Simulation summary

At the DFT (r2SCAN) level, B replacing Ga neighboring Ca replacing Ga in wurtzite gallium nitride (charge 0, Cs symmetry, local vibrational mode: the highest of 9, mainly a stretch of N-B) shows a harmonic wavenumber of 1127 cm-1, a harmonic wavenumber (¹⁰B in place of ¹¹B at the defect's B) of 1161 cm-1 and a harmonic wavenumber (¹⁵N in place of ¹⁴N at an N 1.44 Å from the defect's B) of 1113 cm-1.

At the rev-vdW-DF2 level, the band of the skeletal bend at CH bonded to two C and Hf (mixed with the bend of CH bonded to two C and Hf; skeletal bend at Hf bonded to 10 C, Cl and O; the higher in wavenumber of 2 such; 4 modes per cell) at the reacting site after the step O-H* + HfCp2Cl2 → O-Hf(C5H5)2Cl* + HCl on (-111) facet of monoclinic HfO2 hydroxylated to 2.3 terminal and 2.3 bridging OH sites per nm² (cell covering 1.3 square nanometres) (remark: such values missed their lab check in r2SCAN+rVV10; the product may have lower forms) shows a harmonic wavenumber (intensity-weighted mean) of 833 cm-1.

At the r2SCAN+rVV10 level, the band of the antisymmetric N-C stretch of CH3 bonded to N (mixed with the rock of CH3 bonded to N; 3 modes per cell) at the reacting site before the step O-Mo(NMe2)3* → O-MoH(NMe2)2* + MeN=CH2 (earlier: Mo(NMe2)4 binds at O-H and loses NMe2 as HNMe2) on hydroxylated (101) face of α-cristobalite SiO2 with 4.9 OH nm⁻² present as single silanols (cell covering 1.6 square nanometres) (remark: such values missed their lab check in r2SCAN+rVV10) shows a harmonic wavenumber (intensity-weighted mean) of 1166 cm-1.

According to DFT (PBEsol), the band of the C-H stretch of CH bonded to two C and Hf (5 modes per cell) at the reacting site after the step HfCp(NMe2)3 → Hf(C5H5)(NMe2)2* + NMe2* on bare Si(100), with buckled dimers (p(2×2)) (1.2 nm² cell) (remark: the product may have lower forms) has a harmonic wavenumber (intensity-weighted mean) of 3053 cm-1.